Calculations on ZrPdSn(11-20) [P63/mmc] (9.3 Å thin film) with vdW-DF yield an E_vac − E_F of 4.11 eV.
Calculations on IrCu(1 0 0) [C2/m] (17.1 Å thin film) with LDA yield an E_vac − E_F of 5.55 eV.